First-principles data

Formula & Symmetry & System & Functional & Remark & Result \\
\hline
bare RuAl(110) & - & N atom (in C6H15NSi; bonded to 2 C and Si) of reacted SiH3(NiPr2) (split into C6H15NSi (on Al and Ru) and 2 × H (on Ru)), coverage 1.00 per nm² & RPBE ΔSCF on r2SCAN+rVV10 geometries & not checked against measurements; other products may be lower & ΔBE(N 1s) vs. N bonded to 2 C and Si in SiH$_3$(NiPr$_2$)(g) (adsorbate-free surface work function added) -0.74 eV \\
amorphous HfO2 with 6.7 OH per nm² & - & N atom (bonded to H, N and C; donating an H bond to O) of intact adsorbed benzotriazole, coverage 0.84 per nm² & r2SCAN ΔSCF on r2SCAN+rVV10 geometries & not checked against measurements; one small patch, and a learned potential made the glass & core-level N 1s binding-energy shift (relative to N bonded to H, C and N in gaseous benzotriazole) -1.17 eV; initial-state part of the N 1s shift (relative to N bonded to H, C and N in gaseous benzotriazole) 0.16 eV; final-state (screening) part of the N 1s shift (relative to N bonded to H, C and N in gaseous benzotriazole) -1.33 eV \\
Al$_2$O$_3$-covered Al$_{0.25}$Ga$_{0.75}$N(0001) & - & N atom (bonded to 1 Al at 1.90 Å and 3 Ga at 1.95 to 1.96 Å; 6.1 Å into the Al0.25Ga0.75N from the interface at the N face (000-1) of Al0.25Ga0.75N) in a stack & PBEsol ΔSCF on HSE06 geometries & atoms' shifts narrowly missed their lab check; one small model of the interface; the glass has partly ordered & core-level shift (CLS) of N 1s from its mean binding energy at interior sites of the Al$_{0.25}$Ga$_{0.75}$N 0.00 eV; initial-state (IS) term of the N 1s core-level shift (CLS) with the mean line inside the Al$_{0.25}$Ga$_{0.75}$N set to zero 0.00 eV; core-hole screening contribution to the N 1s shift with respect to the average line in the interior of the Al$_{0.25}$Ga$_{0.75}$N 0.00 eV \\
Si$_3$N$_4$/Al$_{0.25}$Ga$_{0.75}$N stack with interfaces on the polar Al$_{0.25}$Ga$_{0.75}$N faces & - & N atom (bonded to 1 H at 1.04 Å, 2 Si at 1.78 to 1.89 Å and 1 Ga at 2.19 Å; 3.2 Å from the defect's centre; 1.5 Å into the amorphous Si3N4 from the interface at the metal face (0001) of Al0.25Ga0.75N) at interstitial H (charge +1; 1.5 Å into the amorphous Si3N4 from the interface at the metal face (0001) of Al0.25Ga0.75N) in a stack & r2SCAN ΔSCF on HSE06 geometries & atoms' shifts narrowly missed their lab check; one small model of the interface; includes this model's interface dipole & N 1s core-level shift (CLS) from the mean binding energy inside the Al$_{0.25}$Ga$_{0.75}$N in the absence of the defect 1.74 eV \\
α-Al$_2$O$_3$ & - & N–Ga defect pair ($\mathrm{N_{O}}$–$\mathrm{Ga_{Al}}$), charge -1, atom: N with 3 Al at 1.82 to 1.90 Å and 1 Ga at 1.83 Å, part of the defect & HSE06 ΔSCF on r2SCAN geometries & such values missed their lab check & N 1s binding energy minus that of nitrogen substituting for oxygen in charge state -1 0.37 eV \\
amorphous SiO$_2$ after drying, with 1.4 free OH/nm² and exposed, strained Si centers & - & N atom (bonded to 2 C and Hf; one of 2 alike) of intact adsorbed Hf(NEtMe)4, coverage = 0.69/nm2 & PBEsol ΔSCF on r2SCAN+rVV10 geometries & not checked against measurements; one small patch, and a learned potential made the glass; the surface is metastable, as it has a lower form; at best metastable, as a reacted form is lower & N 1s CLS (reference: N bound to 2 C and 1 Hf in gas-phase TEMAHf) 0.26 eV \\
Cu$_2$O & No. 224 & vacancy–N defect pair ($\mathrm{v_{O}}$–$\mathrm{N_{O}}$), charge -1, atom: N with 4 Cu at 1.81 Å, part of the defect & PBEsol ΔSCF on r2SCAN geometries & such values missed their lab check; less sure, as charge may have moved towards the hole & N 1s binding energy minus that of nitrogen substituting for oxygen in charge state -1 0.09 eV \\
p(2×1)-O/Mo(110) (0.5 ML, threefold hollow) & - & N atom (bonded to H and 2 C, and to Mo of the surface; donating an H bond to O) of intact adsorbed HNMe2, coverage = 0.89/nm2 & RPBE ΔSCF on r2SCAN+rVV10 geometries & not checked against measurements & core-level N 1s binding-energy shift (relative to N bonded to H and 2 C in gaseous HNMe2, after adding the adsorbate-free surface's work function) 0.04 eV \\
beta-N$_4$Si$_3$ & - & H–P defect pair ($\mathrm{H_{i}}$–$\mathrm{P_{Si}}$), charge -2, atom: N with 1 H at 1.02 Å and 2 Si at 1.69 Å, 1.0 Å from the defect & r2SCAN ΔSCF & such values missed their lab check & nitrogen 1s core-electron binding energy minus its value at the same site in the defect-free lattice -1.14 eV; N 1s XPS chemical shift vs. the mean of all nitrogen sites in the defect-free crystal -1.44 eV; initial-state term of ΔE$_B$(N 1s) (defective minus perfect crystal, same site) -1.39 eV; final-state contribution to the N 1s core-level shift relative to the same site in the perfect crystal 0.25 eV \\
h-BN & - & substitutional Si on the B site ($\mathrm{Si_{B}}$), at the measured lattice, charge +1, atom: N with 3 B at 1.53 Å and 1 Si at 1.96 Å, 2.0 Å from the defect & PBEsol ΔSCF on r2SCAN geometries & such values missed their lab check & N 1s core-level shift relative to the perfect crystal 2.45 eV \\
Ru(0001) with 1 ML of H in fcc sites & - & N atom (bonded to H, C and N) of intact adsorbed 1,2,4-triazole, coverage = 0.99/nm2 & r2SCAN ΔSCF on r2SCAN+rVV10 geometries & not checked against measurements & core-level N 1s binding-energy shift (relative to N bonded to H, C and N in gaseous triazole, after adding the adsorbate-free surface's work function) -1.32 eV; initial-state part of the N 1s shift (relative to N bonded to H, C and N in gaseous triazole, after adding the adsorbate-free surface's work function) 1.07 eV; final-state (screening) part of the N 1s shift (relative to N bonded to H, C and N in gaseous triazole, after adding the adsorbate-free surface's work function) -2.39 eV \\
Si$_3$N$_4$-covered GaN(1$\bar{1}$00) & - & N atom (bonded to 4 Ga at 1.95 to 2.00 Å; 1.6 Å into the GaN from the interface) in a stack & HSE06 ΔSCF & atoms' shifts narrowly missed their lab check; one small model of the interface & core-level shift (CLS) of N 1s from its mean binding energy at interior sites of the GaN -0.05 eV \\
Si$_3$N$_4$/Si(001) & - & N atom (bonded to 3 Si at 1.76 to 1.80 Å; 0.4 Å into the Si from the interface) in a stack & HSE06 ΔSCF & atoms' shifts narrowly missed their lab check; one small model of the interface; includes this model's interface dipole & nitrogen 1s binding energy minus its average over the interior of the amorphous Si$_3$N$_4$ layer -0.29 eV \\
bare Rh(111) & - & N atom (bonded to 2 C and Hf) of intact adsorbed Hf(NMe2)4, coverage 1.01 per nm² & r2SCAN ΔSCF on r2SCAN+rVV10 geometries & not checked against measurements; the hole is probably overscreened in this small cell; a charge-transfer final state, so the main line may lie higher & binding-energy shift ΔE$_B$ of the N 1s level from that of N bound to 2 C and Hf in gaseous Hf[N(CH3)2]4 after addition of the adsorbate-free surface's work function φ 0.13 eV; final-state (screening) part of the N 1s shift (relative to N bonded to 2 C and Hf in gaseous Hf(NMe2)4, after adding the adsorbate-free surface's work function) -1.57 eV \\
O-covered Ir(111) (0.25 ML, fcc sites, 2×2) & - & N atom (bonded to 2 H and C, and to Ir of the surface) of intact adsorbed aniline, coverage = 0.98/nm2 & RPBE ΔSCF on r2SCAN+rVV10 geometries & not checked against measurements; a bond of the surface opens & core-level N 1s binding-energy shift (relative to N bonded to 2 H and C in gaseous aniline, after adding the adsorbate-free surface's work function) 0.60 eV \\
w-AlN & - & O–B defect pair ($\mathrm{O_{N}}$–$\mathrm{B_{Al}}$), charge +1, atom: N with 1 B at 1.53 Å and 3 Al at 1.96 to 1.98 Å, 1.5 Å from the defect & HSE06 ΔSCF on r2SCAN geometries & such values missed their lab check & N 1s core-level shift relative to the perfect crystal 1.31 eV \\
HfO$_4$Zr & No. 7 & N–F defect pair ($\mathrm{N_{O}}$–$\mathrm{F_{O}}$), polar orthorhombic phase, Hf and Zr in alternate (001) planes, charge +2, on the O site with 2 Hf at 2.04 to 2.13 Å and 1 Zr at 2.17 Å and the O site with 2 Zr at 2.04 to 2.16 Å and 1 Hf at 2.13 Å, atom: N with 1 O at 1.55 Å, 2 Zr at 2.16 to 2.17 Å and 1 Hf at 2.30 Å, part of the defect & r2SCAN ΔSCF & such values missed their lab check & N 1s binding energy minus that of nitrogen substituting for oxygen in charge state -1 2.98 eV; initial-state contribution to the N 1s core-level shift relative to substitutional N on the O site in charge state -1 2.69 eV; final-state relaxation contribution to the N 1s BE shift (reference: N on the O sublattice at charge -1) 0.29 eV \\
TiN(001)/m-HfO$_2$(010)/TiN(001) stack with 3.7 extra O atoms per nm² & - & N atom (bonded to 5 Ti at 2.08 to 2.17 Å and 1 Al at 2.28 Å; bonded to the added Al; 2.1 Å into the electrode from the electrode's outer plane) at Al on Ti's site (in the electrode's outer plane) in a stack & r2SCAN ΔSCF & atoms' shifts narrowly missed their lab check; one small model of the interface & N 1s BE shift vs. the same atom without the defect -0.31 eV \\
amorphous InGaZnO4 with 6.9 OH per nm² & - & N atom (bonded to 3 H, and to Ga of the surface; donating an H bond to O) of intact adsorbed NH3, coverage 0.86 per nm² & HSE06 ΔSCF on r2SCAN+rVV10 geometries & not checked against measurements; one small patch, and a learned potential made the glass; the surface is metastable, as it has a lower form & shift in N 1s core ionisation energy relative to nitrogen attached to 3 H in NH$_3$ gas -0.08 eV \\
2H-Se$_2$W & - & O–N defect pair ($\mathrm{O_{Se}}$–$\mathrm{N_{Se}}$), 2H polytype, at the measured lattice, charge -1, atom: N with 3 W at 2.02 Å and 1 O at 2.40 Å, part of the defect & r2SCAN ΔSCF & such values missed their lab check & N 1s binding energy minus that of nitrogen substituting for selenium in charge state -1 -0.11 eV; initial-state contribution to the N 1s core-level shift relative to substitutional N on the Se site in charge state -1 -0.17 eV; final-state relaxation contribution to the N 1s BE shift (reference: N on the Se sublattice at charge -1) 0.06 eV \\
SiO$_2$-on-Si$_3$N$_4$ structure & - & N atom (bonded to 4 Si at 1.79 to 1.83 Å; 1.8 Å from the defect's centre; 5.6 Å into the amorphous Si3N4 from the interface) at a Si dangling bond (backed by three N) (charge +1; 6.4 Å into the amorphous Si3N4 from the interface) in a stack & r2SCAN ΔSCF on HSE06 geometries & atoms' shifts narrowly missed their lab check; one small model of the interface & N 1s XPS peak shift toward higher binding energy from the average position inside the amorphous Si$_3$N$_4$ before the defect is introduced 1.96 eV \\
bare Si(100), with buckled dimers (p(2×2)) & - & N atom (in H8NSi3; bonded to 3 Si) of reacted trisilylamine (split into H8NSi3 (on Si) and H (on Si)), coverage 0.85 per nm² & r2SCAN ΔSCF on r2SCAN+rVV10 geometries & not checked against measurements; other products may be lower & shift in N 1s core ionisation energy relative to nitrogen attached to 3 Si in SiH$_3$(NSi$_2$H$_6$) gas -0.54 eV; ΔBE_initial(N 1s) vs. N bonded to 3 Si in SiH$_3$(NSi$_2$H$_6$)(g) 1.25 eV; electronic relaxation part of the nitrogen 1s XPS shift, referenced to N attached to 3 Si in SiH$_3$(NSi$_2$H$_6$) vapour -1.79 eV \\
monoclinic ZrO2 & P21/c & N on O's site next to interstitial H, charge 0, on the O site with 3 Zr at 2.05 to 2.16 Å, atom: N with 1 H at 1.03 Å, 3 Zr at 2.13 to 2.22 Å and 3 O at 2.60 to 2.76 Å, part of the defect & HSE06 ΔSCF on r2SCAN geometries & such values missed their lab check & N 1s binding energy minus that of nitrogen substituting for oxygen in charge state -1 0.99 eV \\
TiN(001)/m-ZrO$_2$(010)/TiN(001) stack with 5.5 extra O atoms per nm² & - & N atom (bonded to 5 Ti at 2.01 to 2.40 Å and 1 La at 3.01 Å; bonded to the added La; in the electrode's outer plane) at La on Zr's site (2.8 Å into the monoclinic ZrO2(010) from the electrode's outer plane) in a stack & LAK ΔSCF on r2SCAN geometries & atoms' shifts narrowly missed their lab check; one small model of the interface; includes a wider rearrangement of the stack & N 1s BE shift vs. the same atom without the defect 0.01 eV \\
pristine TiN(100) & - & N atom (bonded to 2 C and Si) of intact adsorbed SiH3(NiPr2), coverage = 0.86/nm2 & PBEsol ΔSCF on r2SCAN+rVV10 geometries & not checked against measurements; the hole is probably overscreened in this small cell & ΔBE(N 1s) vs. N bonded to 2 C and Si in SiH$_3$(NiPr$_2$)(g) (adsorbate-free surface work function added) -1.61 eV \\
bare CoSi2(111), ending in a Si-Co-Si trilayer & - & N atom (in C2CoNO3; bonded to O and Co) of reacted Co(CO)3(NO) (split into C2CoNO3 (on Co and Si) and CO (on Co)), coverage 0.91 per nm² & PBEsol ΔSCF on r2SCAN+rVV10 geometries & not checked against measurements; other products may be lower & N 1s BE shift (adsorbate-free surface WF added, ref. N bound to O and Co in Co(CO)$_3$(NO) gas) -2.84 eV \\
4H-SiC & P63mc & As on Si's site next to interstitial N, 4H polytype, charge 0, on the Si site with 4 C at 1.89 to 1.90 Å, atom: N with 1 C at 1.42 Å and 3 Si at 1.65 to 2.02 Å, part of the defect & r2SCAN ΔSCF & such values missed their lab check & N 1s binding energy minus that of nitrogen substituting for carbon in charge state +1 -2.53 eV; initial-state contribution to the N 1s core-level shift relative to substitutional N on the C site in charge state +1 -2.73 eV; final-state relaxation contribution to the N 1s BE shift (reference: N on the C sublattice at charge +1) 0.20 eV \\
bare GaAs(110) & - & N atom (in C2H6N; bonded to 2 C, and to Ga of the surface) of the adsorbed product of the step Hf(NMe2)4 → Hf(NMe2)3* + NMe2*, coverage 0.74 per nm² & r2SCAN ΔSCF on r2SCAN+rVV10 geometries & not checked against measurements; the product may have lower forms & N 1s core-level shift with respect to N bound to 2 C and Hf in gas-phase Hf(NMe2)4 -0.79 eV; initial-state term of ΔE$_B$(N 1s), referenced to N coordinated to 2 C and Hf in the free Hf(NMe₂)₄ molecule 0.82 eV; N 1s binding-energy shift due to final-state effects, relative to nitrogen bonded to 2 C and Hf in gaseous tetrakis(dimethylamido)hafnium -1.61 eV \\